Computed values

With B2GP-PLYP-D3(BJ)//ωB97X-D3(BJ), we obtain for gaseous IrF2 (name: iridium difluoride) (remark: not checked against measurements; includes a large, rough spin-orbit shift) a vertical electron affinity of 2.66 eV and an anion vertical detachment energy of 2.81 eV.
Calculations on the SiH$_2$(OH)-Si(SiH$_3$)(GeH$_3$)$_2$ + H$_2$O$_2$ reaction in water (Si-Si bond oxidation, SiGe cluster model) (3 additional explicit waters, etchant concentration 1 mol L⁻¹, via a stepwise oxidation mechanism, not the lowest route located) with PBE0-D3(BJ)/SMD//B3LYP-D4 (remark: this method missed its lab check) yield a Gibbs energy barrier at 25 °C (largest rise from the reactants or any minimum reached first) of 75.9 kJ/mol.
With B3LYP-D4/C-PCM, we obtain for the third transition state in the aqueous cleavage of the Si-N bond of Si(CH3)2(NH2)-NHSiH3 (a cluster model of SiCN) by HF with H3O⁺ (3 further explicit waters, etchant at 1 mol/L, its parts already together, associative path; at this point: Si-N breaks) a Si-N distance (bond to the leaving group) of 2.549 Å and a magnitude of the imaginary frequency of 73 cm-1.
With r2SCAN+rVV10 on rescaled rev-vdW-DF2 geometries, we obtain for substitutional Ge at a top-layer Si site of the Si-terminated NiSi$_2$(111) surface (remark: the same calculation in rev-vdW-DF2 missed its lab check on pure metals) a substitution energy (Ge taken from solid Ge, Si returned to solid Si) of -0.08 eV and a segregation energy (from the like site 4.6 Å deep, negative if this site is favored) of -0.61 eV.